Simulation summary

Q: What does GGA-PBEsol give for CoPt2Ni5 (space group I4/mmm)?
A: The density of states within about 0.2 eV of the Fermi level is 1.381 states/eV per atom, the spin polarisation near the Fermi level is -67.60 % and the largest spin moment on one atom is 1.861 μB.

Task: estimate the r2SCAN meta-GGA result for Hf4CdC2As (space group P-6m2).
Answer: density of states within about 0.2 eV of the Fermi level 0.440 states/eV per atom

Task: estimate the HSE06 hybrid DFT result for antiperovskite Sc3InN (space group Pm-3m).
Answer: density of states within about 0.2 eV of the Fermi level 0.392 states/eV per atom

Task: estimate the optB86b-vdW result for In4SnC2Se (space group P-6m2).
Answer: density of states within about 0.2 eV of the Fermi level 0.282 states/eV per atom